Computed values

ordered In₀.₇₅Al₀.₂₅As (space group No. 9); PET-OMAD-S (machine-learned potential); energy relative to the Cm order with 42% unlike pairs: -0.058 meV/atom